{"compound": "single O vacancy in the near-interface region of an amorphous SiO2/(-201)-oriented β-Ga2O3 structure", "system": "site in the amorphous SiO2 film, 5.7 Å off interface 1, CN = 2 (Si)", "method": "DFT-HSE06", "remark": "one site in one model", "total spin magnetisation in charge state +1 [μ_B]": 1, "nearest Si–Si spacing across the vacancy for q = +1 [Å]": 3.04, "largest local magnetic moment by Hirshfeld analysis, on Si, charge state +1 [μ_B]": 0.33}
{"compound": "HfO2:Sr,Nb (3.12 and 6.25 cat%, respectively) in the monoclinic P21/c phase", "system": "zero stress, one Hf29Nb2SrO64 special quasirandom structure (SQS)", "method": "DFT-PBEsol", "orientationally averaged static dielectric constant, clamped cell": 19.5, "minimum principal static dielectric constant (clamped, constant strain)": 15.6, "middle principal static relative permittivity at fixed strain": 20.3, "largest principal static dielectric constant at fixed strain": 22.5}
{"compound": "single O2 molecule on a suspended graphene membrane with one hydrogen-passivated pore (six atoms of one ring removed, 6 edge sites, one H per site)", "method": "transition-state theory on HSE06-D3(BJ) on r²SCAN+rVV10 geometries", "remark": "not checked against measurements; the gas may also react with the sheet; rough, by a factor of ten or more; no tunnelling", "log10(rate/s⁻¹) for single-pore barrier crossing from the gas (p = 1 bar, T = 25 °C)": -20.3, "log10(rate/s⁻¹) for single-pore barrier crossing from the gas (p = 1 bar, T = 400 °C)": -6.3}
{"compound": "interstitial F at the coincidence interface of Si-terminated NiSi2(111) with O-terminated α-quartz SiO2(0001)", "system": "1 solute per 0.88 nm², 7:4 surface unit cell match, twist angle 19.1°, SiO2 strain 2.4% and 2.4%", "method": "DFT-PBEsol", "remark": "the same calculation in r2SCAN missed its lab check; an idealized interface, with no sites tried inside the SiO2; the partner has distorted; the conductor would break within itself first; the bare oxygen-rich face may have a lower form", "Δ(2γ_int) per solute atom in the Rice-Wang model, solute on the NiSi2 fracture surface (negative = embrittling) [eV]": -0.19}
{"compound": "the reaction HCOOH* → COOH* + H* on Ru(10-15) precovered with 1.2 dmbd per nm²", "system": "1.69 nm² cell, dmbd: 2,3-dimethylbutadiene", "method": "rev-vdW-DF2", "C-H separation at the saddle point for the dissociating bond [Å]": 1.19, "magnitude of the TS imaginary frequency with the slab atoms held fixed [cm⁻¹]": 44, "net charge on the adsorbate at the saddle point (Bader partitioning) [e]": -0.49, "ΔZPE‡ (forward) [eV]": -0.07}
{"compound": "amorphous multicomponent oxide with In, Ga and Zn cations in a mole ratio of 10:1:1", "system": "O atom (bonded to 3 In and 1 Zn; 3.84 Å from the defect) at an O vacancy (charge +2; the missing O was bonded to 2 In and 1 Zn; nearest metals Zn at 2.2 Å, In at 2.3 Å, In at 2.9 Å, Ga at 3.0 Å and In at 3.6 Å)", "method": "DFT-r2SCAN", "remark": "not checked against measurements; a learned potential made the glass; without the cell's charged background, about 0.2 eV higher per unit of positive charge; with the core hole its sign may differ", "initial-state O 1s core-level binding energy shift relative to the O average in the defect-free film [eV]": 0.13, "O 1s binding energy shift without final-state effects, relative to the same atom in the absence of the defect [eV]": -0.18}
{"compound": "Bi at an W site in a-W36Si14N50", "system": "arithmetic mean over sites", "method": "DFT-r2SCAN", "remark": "not checked against measurements; a learned potential made the glass", "formation energy of the substitutional atom, bulk Bi and W references [eV]": 2.78}
{"compound": "low-cristobalite SiO2(101) with 4.9 single silanol groups per square nanometre", "system": "reaction O-VO(OiPr)2* + H2O + H2O → O-VO(OH)(OiPr)* + iPrOH + H2O (co-reactant's ligand exchange; following O-H* + VO(OiPr)3 → O-VO(OiPr)2* + iPrOH; the grafted V is bonded to one O of the surface), 1.63 nm² supercell", "method": "RPBE//r²SCAN+rVV10", "remark": "not checked against measurements", "coadsorption energy E_co-ads of both molecules before they react, negative if bound [eV]": -0.70, "reaction energy after desorption of the gaseous product, relative to the separated reactants [eV]": 0.06, "reaction energy at the most stable site found, from separated reactants to separated products [eV]": 0.10, "product-complex energy relative to the separated reactants (products adsorbed, not yet desorbed) [eV]": 0.30, "desorption energy E_des of both volatile products [eV]": -0.24}
{"compound": "β-Ga2O3 (010) surface without adsorbates", "system": "Si atom (in SiH2; bonded to 2 H, and to 2 O of the surface) of reacted SiH2Cl2 (split into SiH2 (on O) and 2 × Cl (on Ga)), areal coverage of 0.73 per square nanometer", "method": "HSE06 ΔSCF on r²SCAN+rVV10 geometries", "remark": "its lab check passed, but had no case like this; the surface is metastable, as it has a lower form; other products may be lower", "Si 2p3/2 BE (vs. E_vac of the adsorbate-free surface, one-point calibration to experiment) [eV]": 108.00}
{"compound": "amorphous In-Zn-O with In:Zn = 1:5", "system": "O atom (bonded to 1 In and 3 Zn; 2.91 Å from the defect) at interstitial H (charge +1; as a hydroxyl; nearest metals Zn at 2.4 Å, Zn at 2.5 Å, Zn at 2.5 Å, Zn at 2.6 Å and In at 2.7 Å)", "method": "DFT-r2SCAN", "remark": "not checked against measurements; a learned potential made the glass; without the cell's charged background, about 0.2 eV higher per unit of positive charge; with the core hole its sign may differ", "initial-state O 1s core-level binding energy shift relative to the O average in the defect-free film [eV]": -0.30, "O 1s binding energy shift without final-state effects, relative to the same atom in the absence of the defect [eV]": 0.09}
{"compound": "tetragonal (P42/nmc) ZrO2 with uncompensated vacancies on 3.12% of the O sites", "system": "clamped to the polar phase's (111) plane at +2% biaxial strain, in its own lowest orientation, Zr32O62 cell", "method": "DFT-PBEsol", "remark": "the same calculation in r2SCAN+rVV10 missed its lab check; the tetragonal cell has distorted in this method", "energy difference from the polar Pca2_1 film, E − E_film(Pca2_1) [meV per formula unit]": 13.8}
{"compound": "amorphous In-Ga-Zn oxide (In:Ga:Zn = 1:3:6)", "system": "O atom (bonded to 4 Zn at 1.93 to 2.04 Å) (the lower in coupling of 2 such), defect-free, quenched sample 6", "method": "DFT-r2SCAN", "remark": "such values missed their lab check; a learned potential made the glass", "¹⁷O QCC (C_Q) [MHz]": 0.88, "EFG asymmetry parameter η": 0.42}
{"compound": "amorphous Ga-Zn oxide (Ga:Zn = 5:1)", "system": "O atom (bonded to 3 Ga; 2.58 Å from the defect) at an O vacancy (charge 0; the missing O was bonded to 3 Ga; nearest metals Ga at 1.5 Å, Ga at 1.6 Å, Ga at 2.8 Å, Ga at 3.1 Å and Ga at 3.7 Å)", "method": "DFT-r2SCAN", "remark": "such values missed their lab check; a learned potential made the glass", "¹⁷O QCC (C_Q) [MHz]": 5.63, "EFG asymmetry parameter η": 0.12}
{"compound": "zinc-blende ZnSe", "space_group": "F-43m", "system": "v_Se–N_Se complex, charge +1, atom: Zn with 1 N at 1.91 Å and 2 Se at 2.46 Å, 1.9 Å from the defect", "method": "HSE06 ΔSCF on r²SCAN geometries", "remark": "such values missed their lab check, which had only other elements", "ΔE_B(Zn 2p) relative to the perfect crystal [eV]": 0.43}
{"compound": "polar orthorhombic (Pca21) ZrO2 with Al on 12.5% of the cation sites and compensating vacancies on 3.12% of the O sites", "system": "(111) film at +2% biaxial strain, one quasi-random Zr28Al4O62 cell", "method": "r²SCAN+rVV10", "remark": "the polar phase is strongly distorted", "mean Bader charge on Al atoms [e]": 2.59, "mean Bader charge on Zr atoms [e]": 2.68, "mean Bader charge on O atoms [e]": -1.38}
{"compound": "amorphous Ga-Zn-O with Ga:Zn = 2:1", "system": "O atom (bonded to 2 Ga and 1 Zn; 3.97 Å from the defect) at interstitial H (charge +1; as a hydroxyl; nearest metals Zn at 2.3 Å, Ga at 2.4 Å, Ga at 2.9 Å, Zn at 3.0 Å and Ga at 3.1 Å)", "method": "DFT-r2SCAN", "remark": "not checked against measurements; a learned potential made the glass; includes a lasting rearrangement of the glass; without the cell's charged background, about 0.2 eV higher per unit of positive charge; with the core hole its sign may differ", "initial-state O 1s core-level binding energy shift relative to the O average in the defect-free film [eV]": 0.33, "O 1s binding energy shift without final-state effects, relative to the same atom in the absence of the defect [eV]": 0.38}
{"compound": "Si0.5Ge0.5(100)-(2×1), with one Cl on each dimer atom", "system": "etch step (*Si)SiCl3 → *SiCl + SiCl2(g) (SiCl2 leaving; once the site has reacted with 2 Cl2), at the Si that starts bonded to Cl at 2.05, Cl at 2.05, Cl at 2.06 and Si at 2.46 Å, whose 2.06 Å bond breaks, whose 2.46 Å bond breaks, 1.22 nm² cell", "method": "HSE06-D3(BJ)//r²SCAN+rVV10 with a ωB97M-V cluster correction", "remark": "r2SCAN+rVV10 missed its lab check on barriers; includes the strain of a crowded layer; may include the relief of strain in an etched pit; one random arrangement of the alloy", "reverse activation energy relative to the adsorbed products [eV]": 0.23}
{"compound": "TaCp(CO)4 adsorbed on N-terminated ε-TaN(10-11)", "method": "optB88-vdW//rev-vdW-DF2", "remark": "the same calculation in rev-vdW-DF2 missed its lab check", "binding energy to the surface (negative if bound) [eV]": -3.90, "formation energy (reference phases: Ta(s), CH4(g), H2O(g), H2(g)) [eV]": 8.60}
{"compound": "single Ir atom adsorbed on Pt(111) at a biaxial strain of −1.5%", "method": "RPBE", "remark": "the same calculation in r2SCAN+rVV10 missed its lab check on metal adatoms", "E_ad, free-atom reference (negative for exothermic adsorption) [eV]": -4.079}
{"compound": "the reaction CH2CHCH* → CHCHCH* + H* on Al-terminated Ni2Al3(10-11)", "method": "rev-vdW-DF2", "remark": "not checked against measurements", "reaction energy E_rxn, non-interacting separate adsorbates [eV]": -0.25}
{"compound": "one Se atom on free-standing graphene with a single C vacancy whose 3 rim atoms are replaced by N", "system": "at the top of the permeation barrier", "method": "r²SCAN+rVV10", "remark": "bonds of the sheet break open; within the noise", "3rd highest harmonic vibrational frequency of the guest (sheet fixed) [cm⁻¹]": 58}
{"compound": "h-BN", "space_group": "P63/mmc", "system": "C on B's site next to C on N's site, at the measured lattice, charge 0, C2v symmetry", "method": "DFT-r2SCAN", "length of the defect's C-C bond [Å]": 1.373, "total spin magnetic moment [μ_B]": 0}
{"compound": "restructured bare (001) surface of monoclinic ZrO2 following uptake of 11.2 HF per nm²", "system": "reaction HF(g) → HF(surface, split or whole), 1.07 nm² supercell", "method": "RPBE//r²SCAN+rVV10", "remark": "not checked against measurements; a rebuilt layer, which a real surface needn't reach", "average reaction energy from zero to this coverage [eV]": -0.98, "avg. reaction energy, initial coverage 8.4 nm⁻², final coverage as stated [eV]": -0.61}
{"compound": "amorphous Ga-Zn-O with Ga:Zn = 1:2", "system": "Ga atom (bonded to 5 O; 3.33 Å from the defect) at an O vacancy holding one H (charge -1; as H on metal; the missing O was bonded to 4 Zn; nearest metals Zn at 1.7 Å, Zn at 2.0 Å, Zn at 2.3 Å, Zn at 2.7 Å and Zn at 3.3 Å)", "method": "DFT-r2SCAN", "remark": "not checked against measurements; a learned potential made the glass; it may ionize in a larger cell; metals trap two of the electrons, and in HSE06 such forms are almost never as stable as charge +1; includes a lasting rearrangement of the glass; without the cell's charged background, about 0.2 eV higher per unit of positive charge; with the core hole its sign may differ", "initial-state Ga 1s core-level binding energy shift relative to the Ga average in the defect-free film [eV]": -0.10, "Ga 1s binding energy shift without final-state effects, relative to the same atom in the absence of the defect [eV]": -0.28}